[r²SCAN+rVV10] BaLaRh2Sb2 (space group P-3m1): states at the Fermi level = 0.76 per eV per atom
[DFT (r2SCAN)] YScAs (space group I4/mmm): states at the Fermi level = 0.87 per eV per atom
[DFT (r2SCAN)] NbTa2Ti (space group Fm-3m): states at the Fermi level = 1.40 per eV per atom
[DFT (r2SCAN)] BaH2NiSb (space group P63/mmc): states at the Fermi level = 0.32 per eV per atom
[DFT (r2SCAN)] Ca2NiCu (space group P21/m): states at the Fermi level = 0.42 per eV per atom
[DFT (r2SCAN)] Rh3Se8 (space group R-3): states at the Fermi level = 0.27 per eV per atom
[DFT (r2SCAN)] Ir6RuW (space group P4/mmm): states at the Fermi level = 0.82 per eV per atom
[DFT (r2SCAN)] Sc3P2S (space group Immm): states at the Fermi level = 0.27 per eV per atom